{"compound": "Ti₈C₅", "space_group": "R3̄m", "system": "substitutional chlorine impurity at the carbon site (Cl(C)) (site 2 of 3), on 1 of 10 sublattice sites", "method": "MS-PBEl", "average DOS within approximately ±0.4 eV of the Fermi level [states/eV per atom]": 0.468}
{"compound": "TiGeTe4", "system": "sheet", "method": "LDA", "CBM depth below vacuum [eV]": 4.43}
{"compound": "Pt₃TeSe₅", "space_group": "Cm", "method": "HSE06+D3(BJ)", "calculated band gap Eg [eV]": 0.00}
{"compound": "Ti₄SiBi₂", "space_group": "I4/mcm", "method": "r²SCAN", "E_form [eV per atom]": -0.51}
{"compound": "PtS₂", "space_group": "Pbca", "system": "isolated sheet, 1 monolayer", "method": "vdW-DF-cx", "CBM depth below vacuum [eV]": 3.82}
{"compound": "In7AlPAs7", "space_group": "Pmm2", "system": "neutral P-on-In antisite (site 4 of 7), 32-atom cell", "method": "HSE06", "calculated highest occupied to lowest unoccupied eigenvalue gap [eV]": 0.000}
{"compound": "Mg₂ZnN₂", "space_group": "C2/m", "method": "HSE06", "calculated largest Eg near the Fermi energy [eV]": 1.709, "calculated highest occupied to lowest unoccupied eigenvalue gap [eV]": 1.709}
{"compound": "K₂RuCl₄Br₂", "space_group": "I4/mmm", "method": "PET-OMat-S (machine-learned potential)", "E_form [eV per atom]": -1.29}
{"compound": "Ba₂RhAuN", "space_group": "P4/mmm", "method": "HSE06", "cell volume per atom [Å^3/atom]": 24.9}
{"compound": "Hf₆ZrN₇", "space_group": "C2/m", "system": "substitutional carbon impurity at the nitrogen site (C(N)) (site 3 of 4), on 1 of 21 sublattice sites", "method": "r²SCAN", "average DOS within approximately ±0.4 eV of the Fermi level [states/eV per atom]": 0.289}
{"compound": "In2B2As3Sb", "space_group": "Cm", "system": "(010) surface, 7.4 Å film", "method": "r²SCAN", "CBM depth below vacuum [eV]": 4.28}
{"compound": "Pt₅Se₆Te₄", "space_group": "P3m1", "system": "substitutional phosphorus impurity at the selenium site (P(Se)) (site 4 of 6), on 1 of 18 sublattice sites", "method": "PET-OMAD-S (machine-learned potential)", "remark": "doubtful: it includes the strain energy of another functional's geometry", "substitution energy [eV]": 0.13}
{"compound": "Zr₅In", "space_group": "Cmmm", "system": "(100) surface plane, 8.8 Å thick film", "method": "r²SCAN", "surface energy γ [J m-2]": 1.62}
{"compound": "Y₂Pd₅Cu₅", "space_group": "Pmmm", "system": "substitutional strontium impurity at the yttrium site (Sr(Y)) (18-fold site), on 1 of 4 sublattice sites", "method": "HISS", "average DOS within approximately ±0.4 eV of the Fermi level [states/eV per atom]": 0.233}
{"compound": "tetragonal CsAuBr3 perovskite", "space_group": "I4/mmm", "system": "(100) surface, 3.8 Å film", "method": "r²SCAN", "ionization potential (IP) [eV]": 5.89}
{"compound": "V₅O₁₂", "space_group": "P1", "system": "neutral lithium interstitial defect (Liᵢ), 34-site supercell, μ_O at the O-rich limit", "method": "r²SCAN", "defect formation enthalpy ΔHf [eV]": -3.53}
{"compound": "Mg₄NiO₅", "space_group": "C2/m", "system": "(100) surface plane, 4.3 Å thick film", "method": "PBEsol", "workfunction [eV]": 4.29}
{"compound": "Ta₂WVS₈", "space_group": "P6̄m2", "method": "PBEsol", "remark": "doubtful", "average DOS within approximately ±0.4 eV of the Fermi level [states/eV per atom]": 0.449}
{"compound": "Sc₄Ga₂O", "system": "thin (100)-oriented layer, thickness: approx. 8 Å, indexing: ordered cell, substitution: Al for outermost Sc", "method": "PBEsol", "mean nearest-neighbor separation [angstrom]": 2.322, "out-of-plane distance between the outermost atoms [angstrom]": 6.351, "substituent–host NN distance in the slab [angstrom]": 1.985}
{"compound": "FeGeOSe", "space_group": "Pca21", "system": "sheet, 1 layer", "method": "BEEF-vdW", "remark": "not the ground state", "maximum site-projected spin moment [Bohr magnetons]": 3.457}
{"compound": "K₂BaCuN₆O₁₂", "space_group": "Fmmm", "system": "neutral barium-on-potassium antisite defect (Ba(K)), 44-atom supercell", "method": "PBEsol+DMFT", "long-time d-shell moment in the paramagnet (maximum over sites) [Bohr magnetons]": 0.173, "instantaneous d-shell moment (maximum over sites) [Bohr magnetons]": 0.440}
{"compound": "La2Sc2BiSb", "space_group": "I4mm", "system": "(100) surface, 9.0 Å film", "method": "vdW-DF3-opt2", "remark": "doubtful: it includes the strain energy of another functional's geometry", "surface energy γ [J m-2]": 1.11}
{"compound": "NbPd3Zn2", "space_group": "P4/mmm", "method": "PET-OMAD-S (machine-learned potential)", "E_form [eV per atom]": -0.49}
{"compound": "BaCa2Ti2H14", "space_group": "I4/mmm", "system": "neutral Ti vacancy, 38-atom cell", "method": "PBEsol", "calculated largest Eg near the Fermi energy [eV]": 1.381, "calculated highest occupied to lowest unoccupied eigenvalue gap [eV]": 1.381}